Calculated properties

[r2SCAN+U shifted to the HSE06 gap] AlBa2MoO6 in C2/m, No. 12: 589 nm refractive index along an indicatrix axis inclined at 41° to a = 2.18, index of refraction at 589 nm along a principal axis tilted 40° from b = 2.28, refractive index at 589 nm at 13° to the c axis = 2.36